Q: What does HSE06 ΔSCF give for the mean line of the regular Ge atoms inside the Ge in a stack of GeO2 on Ge(110) (remark: one small model of the interface)?
A: The difference of the Ge 2p binding energy from that of gaseous GeH4 (the solid's counted from the valence band maximum of Ge, and the gas's from the vacuum level) is -7.54 eV.

Task: estimate the PBEsol ΔSCF on r²SCAN+rVV10 geometries result for a C atom (in a molecule with no bond to the surface; bonded to 2 O and C) of intact adsorbed EtCOOH on amorphous SiO2 surface with OH at an areal density of 4.1 nm⁻² (coverage 0.69 per nm²) (remark: not checked against measurements; one small patch, and a learned potential made the glass; the surface is metastable, as it has a lower form).
Answer: core-level C 1s binding-energy shift (relative to C bonded to 2 O and C in gaseous EtCOOH) -0.48 eV

Q: What does r²SCAN give for an O atom (bonded to 2 Ga and 1 Zn; 3.71 Å from the defect) at interstitial H (charge -1; as a hydroxyl; nearest metals Ga at 2.4 Å, Zn at 2.6 Å, In at 3.0 Å, Ga at 3.1 Å and Zn at 3.3 Å) in amorphous mixed oxide of indium, gallium and zinc in the atomic proportions 1:3:2 (remark: such values missed their lab check; a learned potential made the glass; metals trap two of the electrons, and in HSE06 such forms are almost never as stable as charge +1; includes a lasting rearrangement of the glass)?
A: The C_Q(¹⁷O) is 4.52 MHz and the EFG tensor asymmetry is 0.39.

Q: What does HSE06 ΔSCF on r²SCAN geometries give for an O atom (neighbours Ga at 1.87 Å (which has 4 O), Zn at 2.06 Å (4 O), In at 2.16 Å (6 O), In at 2.26 Å (5 O)) in amorphous mixed oxide of indium, gallium and zinc in the atomic proportions 5:1:6 (defect-free, quenched sample 2) (remark: not checked against measurements; a learned potential made the glass)?
A: The oxygen 1s core-level binding energy minus its mean value in the film without defects is 0.03 eV.

Task: estimate the optB88-vdW//rev-vdW-DF2 result for a 1,3-cyclohexadiene overlayer on iridium(211) (1.82 nm² cell, chd: 1,3-cyclohexadiene) (remark: not checked against measurements).
Answer: mean adsorption energy per adsorbate at 0.5 per nm² (negative values mean binding) -3.33 eV, mean adsorption energy per adsorbate at 1.1 per nm² (negative values mean binding) -3.30 eV, mean adsorption energy per adsorbate at 1.6 per nm² (negative values mean binding) -3.23 eV, mean adsorption energy per adsorbate at 2.2 per nm² (negative values mean binding) -3.19 eV, mean adsorption energy per adsorbate at 2.7 per nm² (negative values mean binding) -2.53 eV and mean adsorption energy per adsorbate at 3.3 per nm² (negative values mean binding) -2.01 eV

Q: What does ωB97M(2) with measured sublimation enthalpies and rev-vdW-DF2's formation energy of the solid give for the reaction 2 Co(iPr-amd)2(g) + 9 Al(CH3)3(g) + 3/2 H2(g) → Co2Al9(s) + 10 CH3CHCH2(g) + 8 HCN(g) + 21 CH4(g) (iPr-amd: N,N'-diisopropylacetamidinate) (remark: the same calculation in ωB97M-V missed its lab check)?
A: The heat of reaction at 298 K (ΔH) is 1.96 eV.

Task: estimate the r²SCAN result for interstitial Na in ZrO2 (space group Pca21) (remark: a lower state may be missing).
Answer: no. of unpaired electrons for defect charge +1 0.0 and no. of unpaired electrons for defect charge 0 1

Q: What does scalar-relativistic PBE0 give for the isolated neutral Br–In diatomic system (lowest electronic state found, head-on collision, by centre-of-mass energy) (remark: not checked against measurements)?
A: The classical turning point at 1 eV is 1.883 angstrom, the classical turning point at 3 eV is 1.812 angstrom, the classical turning point at 10 eV is 1.652 angstrom, the classical turning point at 30 eV is 1.432 angstrom, the classical turning point at 100 eV is 1.151 angstrom and the classical turning point at 300 eV is 0.911 angstrom.

Q: What does PBEsol give for Al_W in W (remark: this method missed its lab check)?
A: The Ω_rel is -1.4 Å^3, the biaxial strain coefficient of the formation energy, (110) plane, tensile strain positive is 32 meV/% and the ∂E_form/∂ε for [100] uniaxial loading with free lateral relaxation, tensile strain positive is 12 meV/%.

Q: What does PBE0-D3(BJ) give for gaseous Ru(OAc)3?
A: The Ru-O internuclear separation (center-ligand) is 2.062 angstrom, the intrinsic atomic orbital charge on the central Ru is 1.25 e and the Bader charge of the central Ru atom is 1.59 e.

Q: What does RPBE give for Si substitution for Ni at the Σ11 (113)[1-10] symmetric tilt GB in fluorite NiSi2 (one antisite atom per 0.72 nm²) (remark: not checked against measurements)?
A: The energy of the solute at its most stable segregation site minus that on a substitutional site in bulk NiSi2 is -0.49 eV.

Q: What does r²SCAN give for N_O in amorphous In-Zn oxide (In:Zn = 1:2) (charge -1, as a nitride ion, with N bonded to Zn at 1.93 Å, Zn at 1.96 Å, In at 2.06 Å, In at 2.10 Å) (remark: a learned potential made the glass; in a larger cell the conduction band may take its electrons)?
A: The ω_max of the defect (harmonic, host fixed) is 698 cm^-1 and the net Bader charge of that nitrogen atom is -1.52 e.